## interstitial oxygen close to the interface between Al2O3 and GaN(0001), depth 5.1 Å in a-Al2O3 from interface 2 (N-face GaN (000-1) against Al2O3), coordinated by 2 Al and 1 O at q = 0, by 3 Al at q = -2
TASK results
remark: one site in one model; shallow levels aren't counted
equilibrium charge state with EF = E_VBM of GaN: 0.00 e
stable charge state at the CBM of GaN: -2 e

## C_Ga near the Si3N4/GaN heterointerface on the polar faces, at a depth of 5.7 Å in GaN, measured from interface 1 between its Ga face (0001) and Si3N4
TASK results
remark: one site in one model; shallow levels aren't counted
equilibrium charge state with EF = E_VBM of GaN: 1 e
stable charge state at the CBM of GaN: 0.00 e